Simulation summary

Compound; Symmetry; Method; Remark; ω_max(Γ) [cm⁻¹]
La2Co2CSi2; C2/m, #12; PET-OMat-S (machine-learned potential); without LO-TO splitting; 815